[r²SCAN+rVV10 shifted to the HSE06 gap] Na2HoTmSe4 in P2/m (remark: 4f levels left out): computed blueshift of the absorption onset from the bandgap = 1.00 eV, optical absorption edge at 10 μm⁻¹ (direct transitions only) = 3.73 eV, direct contribution to the absorption coefficient at 589 nm = 0.00 per μm, ideal PCE at 0.5 μm absorber thickness (direct transitions only) = 0.7 %
[r²SCAN+rVV10 shifted to the HSE06 gap] Cd₂MgSSe₂ in Cmc2₁: computed blueshift of the absorption onset from the bandgap = 0.05 eV, optical absorption edge at 10 μm⁻¹ (direct transitions only) = 3.66 eV, direct contribution to the absorption coefficient at 589 nm = 0.00 per μm, ideal PCE at 0.5 μm absorber thickness (direct transitions only) = 12.1 %
[r²SCAN shifted to the HSE06 gap] Li₂MnS₆Ti₂ in C2/m: computed blueshift of the absorption onset from the bandgap = 0.15 eV, optical absorption edge at 10 μm⁻¹ (direct transitions only) = 1.13 eV, direct contribution to the absorption coefficient at 589 nm = 12 per μm, ideal PCE at 0.5 μm absorber thickness (direct transitions only) = 26.5 %
[r²SCAN+rVV10 shifted to the HSE06 gap] RbLiPaSe3 in Cmcm: computed blueshift of the absorption onset from the bandgap = 0.23 eV, optical absorption edge at 10 μm⁻¹ (direct transitions only) = 4.50 eV, direct contribution to the absorption coefficient at 589 nm = 0.00 per μm, ideal PCE at 0.5 μm absorber thickness (direct transitions only) = 8.9 %
[r²SCAN+U shifted to the HSE06 gap] RbAcMo2O7 in P4/mmm: computed blueshift of the absorption onset from the bandgap = 0.54 eV, optical absorption edge at 10 μm⁻¹ (direct transitions only) = 3.21 eV, direct contribution to the absorption coefficient at 589 nm = 0.46 per μm, ideal PCE at 0.5 μm absorber thickness (direct transitions only) = 11.2 %
[r²SCAN shifted to the HSE06 gap + SOC] N₂TeTh₂ in I4/mmm: computed blueshift of the absorption onset from the bandgap = 0.21 eV, optical absorption edge at 10 μm⁻¹ (direct transitions only) = 2.95 eV, direct contribution to the absorption coefficient at 589 nm = 0.20 per μm, ideal PCE at 0.5 μm absorber thickness (direct transitions only) = 16.0 %
[r²SCAN shifted to the HSE06 gap] BaF₆Y in P1̄: computed blueshift of the absorption onset from the bandgap = 0.29 eV, optical absorption edge at 10 μm⁻¹ (direct transitions only) = 3.16 eV, direct contribution to the absorption coefficient at 589 nm = 0.00 per μm, ideal PCE at 0.5 μm absorber thickness (direct transitions only) = 4.7 %
[r²SCAN shifted to the HSE06 gap] BiO₁₄Ru₄Y₃ in R3̄m: computed blueshift of the absorption onset from the bandgap = 0.16 eV, optical absorption edge at 10 μm⁻¹ (direct transitions only) = 1.73 eV, direct contribution to the absorption coefficient at 589 nm = 31 per μm, ideal PCE at 0.5 μm absorber thickness (direct transitions only) = 26.1 %